Crystal	Space group	Theory	Result
Sr3LaTe4	Cmmm	r2SCAN+rVV10	absorptive part of the interband relative permittivity at 3 eV 1.6; absorptive part of the interband relative permittivity at 5 eV 6.6
NiPd3P2	Ibam	DFT-r2SCAN	absorptive part of the interband relative permittivity at 3 eV 12; absorptive part of the interband relative permittivity at 5 eV 7.6
AuTi4SbN2	P-6m2	DFT-r2SCAN	absorptive part of the interband relative permittivity at 0.5 eV 74; absorptive part of the interband relative permittivity at 0.75 eV 57; absorptive part of the interband relative permittivity at 1 eV 49; absorptive part of the interband relative permittivity at 1.25 eV 28; absorptive part of the interband relative permittivity at 1.5 eV 28; absorptive part of the interband relative permittivity at 2 eV 25
Pt4MgSc5	P4/mmm	DFT-r2SCAN	absorptive part of the interband relative permittivity at 3 eV 4.9; absorptive part of the interband relative permittivity at 5 eV 15
Ba2Pd4Al3	Cmce	DFT-r2SCAN	absorptive part of the interband relative permittivity at 0.5 eV 79; absorptive part of the interband relative permittivity at 0.75 eV 46; absorptive part of the interband relative permittivity at 1 eV 36; absorptive part of the interband relative permittivity at 1.25 eV 26; absorptive part of the interband relative permittivity at 1.5 eV 20; absorptive part of the interband relative permittivity at 2 eV 12
La3Ba2S6	C2/m	r2SCAN+rVV10	absorptive part of the interband relative permittivity at 3 eV 0.23; absorptive part of the interband relative permittivity at 5 eV 4.9
SnAu4Y	P6/mmm	DFT-r2SCAN	absorptive part of the interband relative permittivity at 3 eV 6.0; absorptive part of the interband relative permittivity at 5 eV 7.5
SnY2CaC	P4/mmm	DFT-r2SCAN	absorptive part of the interband relative permittivity at 3 eV 16; absorptive part of the interband relative permittivity at 5 eV 7.7
WVB2	Pmc21	DFT-r2SCAN	absorptive part of the interband relative permittivity at 0.5 eV 85; absorptive part of the interband relative permittivity at 0.75 eV 49; absorptive part of the interband relative permittivity at 1 eV 32; absorptive part of the interband relative permittivity at 1.25 eV 28; absorptive part of the interband relative permittivity at 1.5 eV 19; absorptive part of the interband relative permittivity at 2 eV 21
Sn6V6Ho	P6/mmm	DFT-r2SCAN	absorptive part of the interband relative permittivity at 0.5 eV 76; absorptive part of the interband relative permittivity at 0.75 eV 42; absorptive part of the interband relative permittivity at 1 eV 40; absorptive part of the interband relative permittivity at 1.25 eV 29; absorptive part of the interband relative permittivity at 1.5 eV 22; absorptive part of the interband relative permittivity at 2 eV 16
Ga4ZnAu	P222	DFT-r2SCAN	absorptive part of the interband relative permittivity at 3 eV 11; absorptive part of the interband relative permittivity at 5 eV 3.0
InAc2CaN	P4/mmm	r2SCAN+rVV10	absorptive part of the interband relative permittivity at 3 eV 9.8; absorptive part of the interband relative permittivity at 5 eV 4.8
GaPd7	Fm-3m	DFT-r2SCAN	absorptive part of the interband relative permittivity at 3 eV 10; absorptive part of the interband relative permittivity at 5 eV 6.5
CoGa2Al6	P-62m	DFT-r2SCAN	absorptive part of the interband relative permittivity at 0.5 eV 38; absorptive part of the interband relative permittivity at 0.75 eV 29; absorptive part of the interband relative permittivity at 1 eV 35; absorptive part of the interband relative permittivity at 1.25 eV 24; absorptive part of the interband relative permittivity at 1.5 eV 30; absorptive part of the interband relative permittivity at 2 eV 44
Ag4MgSb	C2/m	DFT-r2SCAN	absorptive part of the interband relative permittivity at 0.5 eV 60; absorptive part of the interband relative permittivity at 0.75 eV 52; absorptive part of the interband relative permittivity at 1 eV 53; absorptive part of the interband relative permittivity at 1.25 eV 48; absorptive part of the interband relative permittivity at 1.5 eV 39; absorptive part of the interband relative permittivity at 2 eV 19
ZnMgSc	P63/mmc	DFT-r2SCAN	absorptive part of the interband relative permittivity at 0.5 eV 44; absorptive part of the interband relative permittivity at 0.75 eV 21; absorptive part of the interband relative permittivity at 1 eV 16; absorptive part of the interband relative permittivity at 1.25 eV 11; absorptive part of the interband relative permittivity at 1.5 eV 13; absorptive part of the interband relative permittivity at 2 eV 16
La2Mg4RuPd	Amm2	DFT-r2SCAN	absorptive part of the interband relative permittivity at 0.5 eV 73; absorptive part of the interband relative permittivity at 0.75 eV 40; absorptive part of the interband relative permittivity at 1 eV 29; absorptive part of the interband relative permittivity at 1.25 eV 25; absorptive part of the interband relative permittivity at 1.5 eV 21; absorptive part of the interband relative permittivity at 2 eV 18
RhScB4	Cmmm	DFT-r2SCAN	absorptive part of the interband relative permittivity at 0.5 eV 24; absorptive part of the interband relative permittivity at 0.75 eV 24; absorptive part of the interband relative permittivity at 1 eV 19; absorptive part of the interband relative permittivity at 1.25 eV 12; absorptive part of the interband relative permittivity at 1.5 eV 11; absorptive part of the interband relative permittivity at 2 eV 15
TaBaO3	Pm-3m	DFT-r2SCAN	absorptive part of the interband relative permittivity at 0.5 eV 1.0; absorptive part of the interband relative permittivity at 0.75 eV 0.30; absorptive part of the interband relative permittivity at 1 eV 0.12; absorptive part of the interband relative permittivity at 1.25 eV 0.05; absorptive part of the interband relative permittivity at 1.5 eV 0.02; absorptive part of the interband relative permittivity at 2 eV 0.30
Zn9Au2Ca3	Immm	DFT-r2SCAN	absorptive part of the interband relative permittivity at 0.5 eV 106; absorptive part of the interband relative permittivity at 0.75 eV 64; absorptive part of the interband relative permittivity at 1 eV 45; absorptive part of the interband relative permittivity at 1.25 eV 37; absorptive part of the interband relative permittivity at 1.5 eV 26; absorptive part of the interband relative permittivity at 2 eV 15
V2AlBaO8	P-3m1	DFT-r2SCAN	absorptive part of the interband relative permittivity at 3 eV 0.30; absorptive part of the interband relative permittivity at 5 eV 3.0
La4RhPtTe2	P2/m	r2SCAN+rVV10	absorptive part of the interband relative permittivity at 0.5 eV 20; absorptive part of the interband relative permittivity at 0.75 eV 15; absorptive part of the interband relative permittivity at 1 eV 12; absorptive part of the interband relative permittivity at 1.25 eV 10; absorptive part of the interband relative permittivity at 1.5 eV 8.2; absorptive part of the interband relative permittivity at 2 eV 5.1
Ir12Ca2Si7	P-6	DFT-r2SCAN	absorptive part of the interband relative permittivity at 3 eV 16; absorptive part of the interband relative permittivity at 5 eV 8.4
RhFe3Zr2	P63/mmc	DFT-r2SCAN	absorptive part of the interband relative permittivity at 0.5 eV 58; absorptive part of the interband relative permittivity at 0.75 eV 66; absorptive part of the interband relative permittivity at 1 eV 56; absorptive part of the interband relative permittivity at 1.25 eV 53; absorptive part of the interband relative permittivity at 1.5 eV 45; absorptive part of the interband relative permittivity at 2 eV 29